Calculated properties

formula	symmetry	system	functional	theoretical E_g [eV]	measured
Be4 Fe1 Si1	F-43m, No. 216	-	BEEF-vdW	0.62	-
CrSi	P213	-	DFT-r2SCAN	0.00	band gap = 0 eV (metallic, no gap)
Mg2Hf2SbAs	Cmcm	+1% biaxial strain in the (001) plane, other dimensions held	DFT-HSE06	0.00	-
Al5 Mo1	R-3c, No. 167	-	DFT-PBEsol	0.00	-
Cs1 Cu1 O1	I4/mmm, No. 139	-	DFT-r2SCAN	1.30	-
TiCoPtZn	I-4m2	-	HSEsol	0.00	-
Cs1 Cu2 Rb1 S1 Se1	Amm2, No. 38	-	DFT (LDA)	1.41	-
Ba1 In4 Ir1 Rh2	R-3m, No. 166	+4.5% biaxial strain in the (11-20) plane, other dimensions held	r2SCAN+SOC	0.00	-
TaW3Cu2	Cmmm	+3% uniaxial strain along [010], other dimensions held	DFT-HSE06	0.00	-
Al6TeSe2S3	P3m1	-	HSE06+D3	1.03	-
Cu1 Pt5	P-62m, No. 189	+5.4% shear strain between [0001] and [1-100]	MGGAC	0.00	-
Al2 Cr1 Ir1 O8	Cmmm, No. 65	-	DFT-PBEsol	0.00	-